Calculations on a neutral O vacancy (next to 1 Mn, 1 Sb and 1 Sn) in MnSn2SbO8 (space group Cmmm) (24-atom cell) with AM05 yield a D(E) averaged from about 0.4 eV below to about 0.4 eV above E_F of 0.093 states/eV per atom, a spin polarization near the Fermi level of 92.88 %, a net magnetic moment of the simulation cell (spin only) of 8 μB and a maximum site-projected spin moment of 3.572 μB.
Calculations on a lanthanum dopant on a niobium site in A15 Nb₃Sn (1 out of 24) with rMS-RPBEl yield a D(E) averaged from about 0.4 eV below to about 0.4 eV above E_F of 1.075 states/eV per atom.
Calculations on NbTa₄Mo (space group #2) with OFR2 yield a D(E) averaged from about 0.4 eV below to about 0.4 eV above E_F of 1.060 states/eV per atom.
With hybrid DFT (HSE06), we obtain for a neutral vanadium vacancy defect (6-fold site) in C14 Laves phase TaV₂ (36 atoms/cell) a D(E) averaged from about 0.4 eV below to about 0.4 eV above E_F of 0.732 states/eV per atom.
With DFT-PBEsol, we obtain for an arsenic dopant on an antimony site in Zr₅TaSb₂ (space group #15) (1 out of 8) a D(E) averaged from about 0.4 eV below to about 0.4 eV above E_F of 0.826 states/eV per atom.
With hybrid DFT (HSE06), we obtain for an antimony dopant on a nitrogen site in Ga₄NPAs₂ (space group #25) (1 out of 4) (remark: doubtful: the average over energy may be far from the value at the Fermi level itself, and can even change the other way) a D(E) averaged from about 0.4 eV below to about 0.4 eV above E_F of 0.014 states/eV per atom.
With LAK, we obtain for RhSn₄ (space group #12) a D(E) averaged from about 0.4 eV below to about 0.4 eV above E_F of 0.340 states/eV per atom.
With DFT-PBEsol, we obtain for a sodium dopant on a zirconium site (site 1 of 2) in Hf₃Zr₄TaN₈ (space group #166) (1 out of 8) a D(E) averaged from about 0.4 eV below to about 0.4 eV above E_F of 0.288 states/eV per atom.
With DFT (r2SCAN), we obtain for a cobalt dopant on a copper site (site 5 of 5) in PtCu₅ (space group #8) (1 out of 30) a D(E) averaged from about 0.4 eV below to about 0.4 eV above E_F of 0.377 states/eV per atom, a spin polarization near the Fermi level of -6.19 %, a net magnetic moment of the simulation cell (spin only) of 2.23 μB and a maximum site-projected spin moment of 2.018 μB.
Calculations on Cd substituting for Ti in B2 TiRu (space group Pm-3m) (1 in 16) with MS-PBEl yield a D(E) averaged from about 0.4 eV below to about 0.4 eV above E_F of 0.263 states/eV per atom.
Calculations on SnGe (space group Cm) with hybrid DFT (HSE06) yield a D(E) averaged from about 0.4 eV below to about 0.4 eV above E_F of 0.043 states/eV per atom.
Calculations on La₃Co₃Ni₃As₅P (space group #1) (pair in the middle configuration) with DFT-PBEsol yield a D(E) averaged from about 0.4 eV below to about 0.4 eV above E_F of 0.609 states/eV per atom.
Calculations on Pt₃Sn₄ (space group #166) with DFT (r2SCAN) yield a D(E) averaged from about 0.4 eV below to about 0.4 eV above E_F of 0.314 states/eV per atom.
With DFT-PBEsol, we obtain for a nickel dopant on a gold site in BaAuCu (space group #187) (1 out of 8) (remark: doubtful) a D(E) averaged from about 0.4 eV below to about 0.4 eV above E_F of 0.419 states/eV per atom.
Calculations on a gold dopant on a platinum site (site 3 of 3) in NbV₄Pt₅ (space group #123) (20% Au-doped) with DFT-PBEsol yield a D(E) averaged from about 0.4 eV below to about 0.4 eV above E_F of 0.887 states/eV per atom.
With MS0, we obtain for cubic Laves phase NbCr₂ a D(E) averaged from about 0.4 eV below to about 0.4 eV above E_F of 0.975 states/eV per atom.
Calculations on Zr₂Ag (space group #139) with DFT (r2SCAN) yield a D(E) averaged from about 0.4 eV below to about 0.4 eV above E_F of 0.672 states/eV per atom.
With hybrid DFT (HSE06), we obtain for Zr₃IrRhNiAl₃ (space group #143) a D(E) averaged from about 0.4 eV below to about 0.4 eV above E_F of 0.403 states/eV per atom.
With hybrid DFT (HSE06), we obtain for an yttrium dopant on an indium site (6-fold site) in Ni₂In₃ (space group #164) (1 out of 18) a D(E) averaged from about 0.4 eV below to about 0.4 eV above E_F of 0.270 states/eV per atom.
With hybrid DFT (HSE06), we obtain for a zinc dopant on a copper site in Pd₇Cu₂ (space group #162) (16.7% Zn-doped) a D(E) averaged from about 0.4 eV below to about 0.4 eV above E_F of 0.731 states/eV per atom.
Calculations on WMo₂Ru₅ (space group #42) with DFT-PBEsol yield a D(E) averaged from about 0.4 eV below to about 0.4 eV above E_F of 0.852 states/eV per atom.
Calculations on a molybdenum dopant on an iron site (site 1 of 2) in MnFe₄Ni₁₅ (space group #123) (12.5% Mo-doped) with DFT (r2SCAN) yield a D(E) averaged from about 0.4 eV below to about 0.4 eV above E_F of 0.607 states/eV per atom, a spin polarization near the Fermi level of -38.67 %, a net magnetic moment of the simulation cell (spin only) of 49.46 μB and a maximum site-projected spin moment of 3.730 μB.
With hybrid DFT (HSE06), we obtain for a scandium dopant on a tungsten site in WGe₂ (space group #139) (1 out of 9) a D(E) averaged from about 0.4 eV below to about 0.4 eV above E_F of 0.207 states/eV per atom.
Calculations on Ir₃Co₄Pt (space group #99) with BEEF-vdW yield a D(E) averaged from about 0.4 eV below to about 0.4 eV above E_F of 1.302 states/eV per atom, a spin polarization near the Fermi level of -17.93 % and a maximum site-projected spin moment of 1.726 μB.
With hybrid DFT (HSE06), we obtain for Mo₆IrCu (space group #200) a D(E) averaged from about 0.4 eV below to about 0.4 eV above E_F of 0.829 states/eV per atom.
Calculations on a neutral hafnium interstitial in Hf₂CSi (space group #194) (32 atoms/cell) with DFT-PBEsol yield a D(E) averaged from about 0.4 eV below to about 0.4 eV above E_F of 0.385 states/eV per atom.
Calculations on inverse Heusler Fe₂CoSi with DFT-PBEsol yield a D(E) averaged from about 0.4 eV below to about 0.4 eV above E_F of 0.582 states/eV per atom, a spin polarization near the Fermi level of 8.41 % and a maximum site-projected spin moment of 2.615 μB.
With DFT-PBEsol, we obtain for Ir₅RhSn₈ (space group #1) a D(E) averaged from about 0.4 eV below to about 0.4 eV above E_F of 0.545 states/eV per atom and an E_mix (ref. Rh₃Sn₄ and Ir₃Sn₄, both C2/m) of -1.724 meV/atom.
Calculations on a zinc dopant on a tin site in ScPt₂Sn (space group #194) (1 out of 8) with OFR2 yield a D(E) averaged from about 0.4 eV below to about 0.4 eV above E_F of 0.456 states/eV per atom.
Calculations on Sc7RuN8 (space group Fmmm) (close pair) with DFT-PBEsol yield a D(E) averaged from about 0.4 eV below to about 0.4 eV above E_F of 0.299 states/eV per atom, a spin polarization near the Fermi level of -8.89 %, a net magnetic moment of the simulation cell (spin only) of 0.755 μB, a maximum site-projected spin moment of 0.223 μB and a pair interaction energy E_int (negative values indicate attraction) of 0.013 eV.
Calculations on Pt₂AsN₃ (space group #4) with DFT (r2SCAN) yield a D(E) averaged from about 0.4 eV below to about 0.4 eV above E_F of 0.143 states/eV per atom.
Calculations on a neutral oxygen interstitial in LaCu₇O₁₂ (space group #204) (40 atoms/cell) with DFT (r2SCAN) yield a D(E) averaged from about 0.4 eV below to about 0.4 eV above E_F of 0.373 states/eV per atom.